Simulation summary

With r2SCAN, we obtain for an O vacancy near the interface of SiO2 on 4H-SiC(11-20) (1.7 Å into the amorphous SiO2 from interface 2, at a site bonded to 2 Si) (remark: one site in one model; shallow levels aren't counted; the defect moves or rebonds away from this site) a q(EF = E_VBM), 4H-SiC of 2 e and a q at EF = E_CBM (4H-SiC) of 0.00 e.